DFT results

optPBE-vdW predicts that EuOH in R-3m has a lowest optical phonon at the zone centre (negative if imaginary) of 97.33 cm⁻¹.
HSE06 predicts that WGe<sub>2</sub> in I4/mmm (biaxially strained by -1% in the (001) plane) has a lowest optical phonon at the zone centre (negative if imaginary) of 177.7 cm⁻¹.
PBEsol gives BaNbNiAs<sub>2</sub> in I-4m2 a lowest optical phonon at the zone centre (negative if imaginary) of 79.46 cm⁻¹, a resistivity from phonons at 300 K (in the basal plane) of 93.61 μΩ cm, a resistivity from phonons at 300 K (along c) of 147.9 μΩ cm, an electron-phonon coupling constant λ of 0.487 and an electrons' mean free path at 300 K of 2.217 nm.
PBEsol predicts that Ga4NAs2Sb in I-42m has a lowest optical phonon at the zone centre (negative if imaginary) of 74.72 cm⁻¹, a mean lattice thermal conductivity at 300 K of 15.74 W/(m K), a lattice thermal conductivity across the c axis at 300 K of 16.62 W/(m K), a lattice thermal conductivity along the c axis at 300 K of 13.97 W/(m K) and a mean lattice thermal conductivity at 300 K with a single isotope of each element of 16.00 W/(m K).
PET-OMAD-S+D3(BJ) (machine-learned potential) gives reidite (ZrSiO4) in I41/a (+1.6% biaxial strain in the (001) plane) a lowest optical phonon at the zone centre (negative if imaginary) of 196.2 cm⁻¹.
PBEsol gives Pb<sub>3</sub>S<sub>2</sub>Se in Cmcm a lowest optical phonon at the zone centre (negative if imaginary) of 31.00 cm⁻¹.
PBEsol gives AuNiSb<sub>2</sub> in P-3m1 a lowest optical phonon at the zone centre (negative if imaginary) of 77.19 cm⁻¹, a resistivity from phonons at 300 K (in the basal plane) of 10.19 μΩ cm, a resistivity from phonons at 300 K (along c) of 16.29 μΩ cm, an electron-phonon coupling constant λ of 0.361 and an electrons' mean free path at 300 K of 10.35 nm.
PET-OMat-S (machine-learned potential) gives KICl2 in R-3m (on the lattice of RbICl2) a lowest optical phonon at the zone centre (negative if imaginary) of -31.75 cm⁻¹.